Li3Ga (P63/mmc) by r2SCAN → net magnetization 0.0 μB per atom